Calculated properties

Compound & Case & Functional & Remark & Nuclear quadrupole coupling constant C_Q of ⁷¹Ga [MHz] & Quadrupolar asymmetry parameter ηQ \\
\hline
amorphous Ga-Zn oxide (Ga:Zn = 5:1) & Ga atom (bonded to 4 O; 3.24 Å from the defect) at interstitial H (charge +1; as a hydroxyl; nearest metals Ga at 2.4 Å, Ga at 2.4 Å, Ga at 2.4 Å, Ga at 2.5 Å and Ga at 2.9 Å) & DFT-r2SCAN & such values missed their lab check; a learned potential made the glass & -11.1 & 0.88 \\